When Ca2TeO5 [C2/c] is calculated with DFT-PBE, the harmonic average of the effective mass of holes over crystal directions is 2.703 m₀.
When AuIn₂Sb₂ [P-3m1] is calculated with SevenNet-l3i5 (machine-learned potential), the atomic volume is 25.6 Å3/atom.